Simulation summary

When ScInAl2O6 [P-3m1] is calculated with DFT (LDA), the formation energy is -3.1 eV per atom.

When CaPtGa₆ [No. 123] is calculated with TPSS (remark: doubtful: it includes the strain energy of another functional's geometry), the formation energy is -0.5 eV per atom.

When wurtzite-stannite copper zinc silicon selenide (under biaxial strain of +1% in the (010) plane) is calculated with DFT-PBEsol, the strain energy is 1.633 meV/atom and the average in-plane stress (tensile positive) is 1.258 GPa.

When KLiCrO₄ [No. 82] (under biaxial strain of -1% in the (001) plane) is calculated with DFT-HSE06, the conduction-band effective mass is 4.14 m0.

When α-oxygen [No. 12] (starting from the C2/m structure) is calculated with BEEF-vdW, the G_VRH is 1.89 GPa, the VRH Young's modulus is 5.24 GPa, the largest local spin magnetic moment μ_spin is 0.820 μB and the ν_H is 0.388.

When Ta8Ni3Pt [Ibam] is calculated with DFT-HSE06 (remark: doubtful: it includes the strain energy of another functional's geometry), the energy relative to the P422 ordering is -2.617 meV/atom.

When Ta₅Fe₄Cu [No. 123] is calculated with DFT-HSE06 (remark: doubtful), the formation energy is 0.1 eV per atom.

When ordered ScTe₀.₅S₀.₅ [No. 123] (at the lattice parameters of Sc₂TeSe) is calculated with DFT-HSE06, the DOS within ~0.2 eV of E_F is 0.515 states/eV per atom and the mean magnitude of the group velocity on the Fermi surface is 7.205 10⁵ m/s.

When Na₃CrCl₆ [No. 163] is calculated with DFT-r2SCAN, the min. optical phonon freq. at Γ (imag. as negative) is 43.05 1/cm.

When TiCu₃Al [No. 63] is calculated with LAK (remark: doubtful: it includes the strain energy of another functional's geometry), the formation energy is -0.2 eV per atom.

When MnIr5Al4 [P4/mmm] is calculated with DFT-PBEsol, the formation energy is -0.8 eV per atom.

When Sr₃Sb₂O₈ [No. 166] (under biaxial strain of -2% in the (0001) plane) is calculated with DFT-r2SCAN, the unit cell dimension a is 5.815 Å, the cell parameter along the c axis is 20.52 Å, the theoretical density is 5.259 g/cc, the average nearest-neighbor distance is 2.008 Å, the distance from antimony to the closest atom in its first coordination shell is 1.870 Å and the longest Sb–neighbour distance in the first coordination sphere is 1.875 Å.

When RhCo₇ [No. 225] (+4.5% biaxial strain parallel to (001), zero out-of-plane strain) is calculated with PET-OMat-S (machine-learned potential), the strain energy is 53.21 meV/atom and the average in-plane stress (tensile positive) is 15.30 GPa.

When RbVBr₆ [No. 216] is calculated with DFT-r2SCAN, the formation energy is -1.2 eV per atom.

When Mg₃PbSe₂Te₂ [No. 42] is calculated with DFT-PBEsol, the reciprocal of the direction-averaged inverse hole effective mass is 0.783 m0.

We ran r²SCAN+rVV10 on Pb2W2S3Se5 [P3m1] and found that its formation energy is -0.1 eV per atom.